Computed values

* single S atom on suspended graphene containing a double vacancy: HSE06-D3(BJ) on r²SCAN+rVV10 geometries (remark: barely checked against measurements) relative stability vs an adatom on the pristine sheet at the deepest site (negative = more stable) -5.80 eV
* single Na atom on free-standing graphene with a single C vacancy (biaxial tension, 2%): HSE06+rVV10 on r²SCAN+rVV10 geometries (remark: the same calculation in r2SCAN+rVV10 missed its lab check; the saddle is unconfirmed) transition-state energy for passing through the sheet, relative to an adatom on the pristine sheet 3.73 eV
* one Cr atom adsorbed on 2% biaxially tensile-strained free-standing monolayer h-BN with a single B vacancy: RPBE on r²SCAN+rVV10 geometries (remark: the same calculation in r2SCAN+rVV10 missed its lab check) ΔE_min (ref. adatom on pristine sheet) -8.74 eV, transition-state energy for passing through the sheet, relative to an adatom on the pristine sheet -7.49 eV
* single Ta atom on freestanding 1T-SnS2 monolayer with two S vacancies at nearest sites on opposite faces: r²SCAN+rVV10 (remark: this method missed its lab check) transition-state energy for passing through the sheet, relative to an adatom on the pristine sheet 0.37 eV
* Au adatom on a free-standing 1T-HfSe2 monolayer containing a single top-layer Se vacancy: RPBE on r²SCAN+rVV10 geometries (remark: the same calculation in r2SCAN+rVV10 missed its lab check) transition-state energy for passing through the sheet, relative to an adatom on the pristine sheet 0.39 eV